formula & symmetry & theory & polycrystalline longitudinal sound velocity [km s⁻¹] & polycrystalline shear wave velocity [km s⁻¹] & θ$_D$ from elastic constants [K] \\
\hline
W2GeSi3 & Cm & DFT-PBEsol & 6.685 & 4.216 & 576.7 \\